First-principles data

Task: estimate the LDA result for vacancy-compensated Ca-doped Pca2₁ HfO<sub>2</sub>, Ca on 3.12% of cation sites and vacancies on 1.56% of O sites (zero external stress, single Hf<sub>31</sub>CaO<sub>63</sub> SQS cell, lowest-lying free (unconstrained) switching path found, 32-f.u. cell) (remark: not checked against measurements).
Answer: polarization reversal barrier 54.8 meV per formula unit

Task: estimate the PBEsol result for vacancy-compensated Ba-doped Pca2₁ HfO<sub>2</sub>, Ba on 3.12% of cation sites and vacancies on 1.56% of O sites ((111) film, +2% biaxial strain, Hf<sub>31</sub>BaO<sub>63</sub> SQS cell, homogeneous polarization switching with polar and spacer layers interchanged) (remark: not checked against measurements).
Answer: polarization reversal barrier 63.6 meV per formula unit, energy difference between the reversed and initial states at fixed dopant positions 16.8 meV per formula unit and spontaneous polarisation along c, taken as half the switched charge 45.3 μC cm⁻²

Task: estimate the HSE06 on r2SCAN+rVV10 geometries result for polar orthorhombic (Pca21) Hf0.5Zr0.5O2 with Y on 6.25% of the cation sites and compensating vacancies on 1.56% of the O sites ((001) film at -3% biaxial strain, one quasi-random Hf15Zr15Y2O63 cell, uniform polarization reversal with the polar and spacer layers swapping roles) (remark: not checked against measurements).
Answer: polarization reversal barrier 49.4 meV per formula unit

Q: What does PBEsol give for polar Pca21 HfO<sub>2</sub> containing 6.25 La atoms per 100 cation sites and 1.56 compensating vacancies per 100 O sites (dopants successively filling adjacent cation sheets normal to [001]) (zero stress, Hf<sub>30</sub>La<sub>2</sub>O<sub>63</sub> supercell, homogeneous switching via Pbcm with O atoms crossing the cation planes) (remark: not checked against measurements)?
A: The polarization reversal barrier is 144.7 meV per formula unit, the energy difference between the reversed and initial states at fixed dopant positions is -0.1 meV per formula unit and the spontaneous polarisation along c, taken as half the switched charge is 64.0 μC cm⁻².

Task: estimate the r2SCAN result for vacancy-compensated Mg-doped Pca2₁ ZrO<sub>2</sub>, Mg on 6.25% of cation sites and vacancies on 3.12% of O sites (zero external stress, single Zr<sub>30</sub>Mg<sub>2</sub>O<sub>62</sub> SQS cell, lowest-lying free (unconstrained) switching path found, 32-f.u. cell) (remark: not checked against measurements).
Answer: polarization reversal barrier 10.8 meV per formula unit

Task: estimate the r2SCAN result for Hf<sub>0.5</sub>Zr<sub>0.5</sub>O<sub>2</sub>:Ti (Pca2₁, Ti on 6.25% of cation sites) ((111)-oriented film at -3% epitaxial strain, biaxial, one Hf<sub>15</sub>Zr<sub>15</sub>Ti<sub>2</sub>O<sub>64</sub> special quasirandom structure, uniform switching through the t-phase) (remark: not checked against measurements).
Answer: polarization reversal barrier 25.0 meV per formula unit, energy difference between the reversed and initial states at fixed dopant positions -3.1 meV per formula unit and spontaneous polarisation along c, taken as half the switched charge 57.1 μC cm⁻²

Task: estimate the r2SCAN+rVV10 result for wurtzite GaN with 33.3% Sc on the cation sublattice ((0001) film, -3% biaxial strain, Ga<sub>32</sub>Sc<sub>16</sub>N<sub>48</sub> SQS cell, homogeneous polarization switching via the h-BN-like structure) (remark: not checked against measurements).
Answer: polarization reversal barrier 511.6 meV per formula unit and energy difference between the reversed and initial states at fixed dopant positions 1.0 meV per formula unit

Task: estimate the PBEsol result for wurtzite GaN with Sc on 41.7% of the cation sites ((0001) film at +3% biaxial strain, one quasi-random Ga28Sc20N48 cell, uniform polarization reversal through the layered hexagonal structure) (remark: not checked against measurements).
Answer: polarization reversal barrier 103.2 meV per formula unit and energy difference between the reversed and initial states at fixed dopant positions -1.2 meV per formula unit

Task: estimate the r2SCAN+rVV10 result for HfO<sub>2</sub>:Ce (Pca2₁, Ce on 6.25% of cation sites) ((111) film, equibiaxial strain -3%, one SQS realization (Hf<sub>30</sub>Ce<sub>2</sub>O<sub>64</sub>), lowest unconstrained path found for polarization switching in 32 f.u.) (remark: not checked against measurements; the path passes a structure below both polar states; the saddle is unconfirmed).
Answer: polarization reversal barrier 19.3 meV per formula unit

Q: What does r2SCAN+rVV10 give for polar orthorhombic (Pca21) ZrO2 with Ga on 3.12% of the cation sites, Sc on 3.12% of the cation sites and compensating vacancies on 1.56% of the O sites (stress-free, one quasi-random Zr30GaScO63 cell, uniform polarization reversal with oxygen crossing the cation planes, through Pbcm) (remark: not checked against measurements)?
A: The polarization reversal barrier is 119.6 meV per formula unit, the energy difference between the reversed and initial states at fixed dopant positions is 2.3 meV per formula unit and the spontaneous polarisation along c, taken as half the switched charge is 68.0 μC cm⁻².

Task: estimate the r2SCAN+rVV10 result for polar orthorhombic (Pca21) HfO2 with Sn on 3.12% of the cation sites (stress-free, one quasi-random Hf31SnO64 cell, uniform polarization reversal with oxygen crossing the cation planes, through Pbcm) (remark: not checked against measurements).
Answer: polarization reversal barrier 167.1 meV per formula unit, energy difference between the reversed and initial states at fixed dopant positions 0.1 meV per formula unit and spontaneous polarisation along c, taken as half the switched charge 68.7 μC cm⁻²

Task: estimate the PBEsol result for vacancy-compensated Ni-doped Pca2₁ HfO<sub>2</sub>, Ni on 9.38% of cation sites and vacancies on 4.69% of O sites (zero stress, one Hf<sub>29</sub>Ni<sub>3</sub>O<sub>61</sub> SQS supercell, coherent switching, oxygen moving across the cation planes, Pbcm pathway) (remark: not checked against measurements).
Answer: polarization reversal barrier 154.6 meV per formula unit, energy difference between the reversed and initial states at fixed dopant positions 41.0 meV per formula unit and spontaneous polarisation along c, taken as half the switched charge 71.2 μC cm⁻²

Task: estimate the PBEsol result for wurtzite GaN with Sr on 8.33% of the cation sites and Sn on 8.33% of the cation sites (stress-free, one quasi-random Ga40Sr4Sn4N48 cell, lowest unconstrained path found for polarization reversal in 48 formula units) (remark: not checked against measurements).
Answer: polarization reversal barrier 87.2 meV per formula unit

Task: estimate the r2SCAN+rVV10 result for wurtzite AlN with Sc on 25% of the cation sites ((0001) film at -2% biaxial strain, one quasi-random Al36Sc12N48 cell, uniform polarization reversal through the layered hexagonal structure) (remark: not checked against measurements).
Answer: polarization reversal barrier 438.7 meV per formula unit and energy difference between the reversed and initial states at fixed dopant positions 4.2 meV per formula unit

Task: estimate the HSE06 on r2SCAN+rVV10 geometries result for vacancy-compensated Ca-doped Pca2₁ Hf<sub>0.5</sub>Zr<sub>0.5</sub>O<sub>2</sub>, Ca on 3.12% of cation sites and vacancies on 1.56% of O sites ((111) film, -1% biaxial strain, Zr<sub>16</sub>Hf<sub>15</sub>CaO<sub>63</sub> SQS cell, homogeneous polarization switching with polar and spacer layers interchanged) (remark: not checked against measurements).
Answer: polarization reversal barrier 49.3 meV per formula unit

Q: What does r2SCAN give for wurtzite GaN with 41.7% Y on the cation sublattice (stress-free, one Ga<sub>28</sub>Y<sub>20</sub>N<sub>48</sub> SQS, homogeneous ferroelectric reversal along the path through the layered-hexagonal nonpolar reference) (remark: not checked against measurements)?
A: The polarization reversal barrier is 184.6 meV per formula unit and the energy difference between the reversed and initial states at fixed dopant positions is -8.1 meV per formula unit.